DFT results

According to r2SCAN meta-GGA, tetragonal Zn2CdMgSe4 (space group #111) has a conduction-band effective mass of 0.14 m0.